DFT results

compound	system	method	remark	mean length of the Se atom's bonds to the host (in the top atomic layer (a covered site)) [Å]	mean length of the Se atom's bonds to the host (in the top atomic layer (a threefold site next to one anion)) [Å]
H-covered 2×2 GaP(001) surface	neutral Se atom on P's site, one H on each dimer, 1.18 nm² cell	r2SCAN+rVV10	includes a rearrangement of the surface	2.53	2.41